formula & symmetry & case & functional & density of states within about 0.4 eV of the Fermi level [states/eV per atom] \\
\hline
TaNbW2 & C2/m & C2/m order with 67% unlike pairs & r²SCAN & 0.655 \\